Computed values

We ran HSE06 on Mg3Al4C4S [P63/mmc] and found that its calculated smallest valence-to-conduction band separation at the same k-point is 3.56 eV.